Simulation summary

* monoclinic Ti5NbC3 [C2/m, #12], substitutional Mg impurity at the Ti site (Mg_Ti) (site 2 of 4), site fraction 1/20: r2SCAN meta-GGA substitution energy 2.11 eV
* LiNbO3 [Pm], N substituting for O (2-fold site), 1 in 18: HSE06 hybrid DFT (remark: doubtful: it includes the strain energy of another functional's geometry) substitution energy 5.40 eV
* hexagonal Co2Al5 [P6_3/mmc, #194], substitutional Mo impurity at the Al site (Mo_Al) (next to 6 Al and 6 Co), site fraction 1/20: HSE06 hybrid DFT substitution energy 2.00 eV
* Ag3SF2 [C2/m], Se substituting for S, 1 in 5: r2SCAN meta-GGA (remark: doubtful: it includes the strain energy of another functional's geometry) substitution energy 0.15 eV
* triclinic ZnIn2VO6 [P1, #1], substitutional N impurity at the O site (N_O) (site 3 of 6), site fraction 1/18: r2SCAN meta-GGA substitution energy 3.18 eV
* hexagonal MgAlB4 [P6/mmm, #191], substitutional Sn impurity at the Mg site (Sn_Mg), site fraction 1/4: PET-MAD-S 1.6 (machine-learned potential) substitution energy 3.46 eV
* rhombohedral Ga3AlAs4 [R3m, #160], substitutional Si impurity at the Al site (Si_Al) (site 2 of 2), site fraction 1/6: r2SCAN meta-GGA (remark: doubtful) substitution energy 2.19 eV
* triclinic La6As2SbBi3 [P-1, #2], substitutional Te impurity at the Bi site (Te_Bi) (site 2 of 2), site fraction 1/9: HSE06 hybrid DFT (remark: doubtful: it includes the strain energy of another functional's geometry) substitution energy -1.68 eV
* tetragonal La2Ir4AsP3 [P-4m2, #115], substitutional Sn impurity at the As site (Sn_As), site fraction 1/4: DFT (PBEsol) substitution energy 1.49 eV
* orthorhombic RuB2 [Pmmn, #59], substitutional Zn impurity at the Ru site (Zn_Ru), site fraction 1/8: HSE06 hybrid DFT substitution energy 3.73 eV
* γ-Y2Si2O7, substitutional Ge impurity at the Si site (Ge_Si), site fraction 1/8: r²SCAN+D3(BJ)-ATM (remark: doubtful: the cell isn't fully relaxed) substitution energy 3.85 eV
* monoclinic Ti5ZnGa2 [C2/m, #12], substitutional Hg impurity at the Zn site (Hg_Zn), site fraction 1/4: HSE06 hybrid DFT substitution energy 0.05 eV